Q: What does MACE-MPA-0 (machine-learned potential) give for ZrTaB$_2$ (P4/mmm, No. 123)?
A: The bulk modulus B$_0$ is 223 GPa.

Q: What does DFT (PBE) give for B2 CaCd (Pm-3m)?
A: The bulk modulus B$_0$ is 32 GPa.

Task: estimate the DFT (PBEsol) result for wurtzite carborundum ((10$\bar{1}$0)-plane biaxial strain: -1%).
Answer: bulk modulus B$_0$ 236 GPa
Experimentally, unstrained SiC (β, F-43m) has a bulk modulus of 220 GPa.

Task: estimate the PET-OMAD-S (machine-learned potential) result for pyrite-type palladium diarsenide.
Answer: bulk modulus B$_0$ 119 GPa